{"compound": "Ir5Cr", "space_group": "P-62m", "method": "SevenNet-l3i5 (machine-learned potential)", "remark": "without LO-TO splitting", "ω_max(Γ) [cm^-1]": 251}
{"compound": "CuNiSrSi", "space_group": "R3m", "system": "keeping the SrNiCuGa lattice", "method": "HSE06 hybrid DFT", "electronic DOS in a window of about ±0.2 eV centered on the Fermi energy [states/eV per atom]": 0.404, "average Fermi velocity [10⁵ m/s]": 6.286}
{"compound": "Mo3Ag", "space_group": "P2/m", "method": "r2SCAN meta-GGA", "electronic DOS in a window of about ±0.2 eV centered on the Fermi energy [states/eV per atom]": 0.731, "average Fermi velocity [10⁵ m/s]": 4.080}
{"compound": "PtCuMoTa", "space_group": "Pmmm", "method": "DFT (PBEsol)", "average volume per atom [Å^3/atom]": 14.7}
{"compound": "Ba3SeTe2", "space_group": "Immm", "method": "DFT-LDA", "hole conductivity effective mass (directional harmonic mean) [m0]": 0.391}
{"compound": "La2AsTe", "space_group": "R-3m", "system": "+1% biaxial (11-20) strain at constant perpendicular cell length", "method": "DFT-LDA", "remark": "without LO-TO splitting", "ω_max(Γ) [cm^-1]": 178}
{"compound": "Zr2ZnN", "space_group": "R-3m", "method": "PET-MAD-S 1.6 (machine-learned potential)", "remark": "without LO-TO splitting", "ω_max(Γ) [cm^-1]": 507}
{"compound": "ordered Hf0.5Zr0.5B2", "space_group": "Pmma", "system": "2:2 superlattice", "method": "r2SCAN meta-GGA", "average distance from Hf to its 12 nearest neighbors [Å]": 2.527}
{"compound": "CdMgSTe", "space_group": "Pmm2", "method": "DFT (PBEsol)", "theoretical band gap [eV]": 1.06}
{"compound": "AgIn", "space_group": "Amm2", "method": "r2SCAN meta-GGA", "formation energy [eV per atom]": 0.01}
{"compound": "IrKTe2", "space_group": "P-3m1", "method": "r2SCAN meta-GGA", "effective mass of electrons [m0]": 0.30}
{"compound": "Zn6PbS6Se", "space_group": "R3m", "method": "PET-OMat-S (machine-learned potential)", "average volume per atom [Å^3/atom]": 22.4}